First-principles data

Crystal; Symmetry; Case; Theory; Remark; Result
Sr2Ag; I4/mmm; -; PBEsol; doubtful; density of states within about 0.2 eV of the Fermi level 0.937 states/eV per atom
Ta2Nb2AsSb3; Pmm2; -; PBEsol; -; "density of states within about 0.2 eV of the Fermi level 0.231 states/eV per atom; shear modulus (Hill average) 67.87 GPa; Young's modulus (Hill average) 177.1 GPa; Poisson's ratio (Hill average) 0.304; longitudinal speed of sound in a polycrystal 4.831 km/s; transverse speed of sound in a polycrystal 2.562 km/s"
Au5Si; P-62m; -; HSE06; -; density of states within about 0.2 eV of the Fermi level 0.280 states/eV per atom
MgAuAgIn; F-43m; -; LDA; -; "density of states within about 0.2 eV of the Fermi level 0.241 states/eV per atom; mean Fermi velocity 12.81 10⁵ m/s"
SrCu2; Fd-3m; -; r²SCAN; -; density of states within about 0.2 eV of the Fermi level 0.656 states/eV per atom
indium(I) selenide; P-3m1; lattice fixed to that of In2Te; PBEsol; -; density of states within about 0.2 eV of the Fermi level 0.284 states/eV per atom
Mo3Rh2Co; P-6m2; 2 GPa; LDA; -; "density of states within about 0.2 eV of the Fermi level 0.999 states/eV per atom; spin polarisation near the Fermi level -5.61 %; largest spin moment on one atom 0.376 μB"
AlRu2B2; P4/mbm; -; LDA; -; density of states within about 0.2 eV of the Fermi level 0.427 states/eV per atom
Sr2Mg2PdPtSi4; C222; -; HSE06; -; density of states within about 0.2 eV of the Fermi level 0.256 states/eV per atom
HfTaNi2Ge4; P4mm; -; PBEsol; -; density of states within about 0.2 eV of the Fermi level 0.762 states/eV per atom
TiNbRu3Ga; Amm2; under uniaxial strain of +1.5% in the [001] direction; PBEsol; -; "density of states within about 0.2 eV of the Fermi level 0.202 states/eV per atom; energy relative to the unstrained cell 2.680 meV/atom; uniaxial stress, positive in tension 4.011 GPa"
CdAg5; P4/mmm; -; HSE06; -; density of states within about 0.2 eV of the Fermi level 0.252 states/eV per atom
Ti2CN; Pmmn; -; PBEsol; -; density of states within about 0.2 eV of the Fermi level 0.282 states/eV per atom
Sc3HfSn2N2; P3m1; -; WC; -; density of states within about 0.2 eV of the Fermi level 0.369 states/eV per atom
BaMgPd2Al2; P-3m1; -; HISS+SOC; -; density of states within about 0.2 eV of the Fermi level 0.458 states/eV per atom
ordered Ta0.75Nb0.25W; Cmmm; -; OFR2; -; density of states within about 0.2 eV of the Fermi level 0.784 states/eV per atom